DFT results

With r²SCAN on HSE06 geometries, we obtain for interstitial Rh in alpha-Al2O3 [R-3c] (charge +1, spin 1, about S6 symmetry, nucleus: Al with 6 O at 1.82 to 2.09 Å and 1 Rh at 2.24 Å, 2.24 Å from the atom with the most spin, mean of 2 alike) a quadrupole coupling eQVzz/h of ²⁷Al of -5.77 MHz and a net spin on the atom (in its Voronoi cell) of -0.011 electrons.

With DD-PBE0 on HSE06 geometries, we obtain for S at the N position neighboring Hf at the Al position in aluminium nitride (charge 0, spin 1, about C3v symmetry, nucleus: Al with 3 N at 1.85 to 1.87 Å and 1 S at 2.19 Å, 3.76 Å from the atom with the most spin, mean of 3 alike) a quadrupole coupling eQVzz/h of ²⁷Al of 9.15 MHz and a net spin on the atom (in its Voronoi cell) of 0.033 electrons.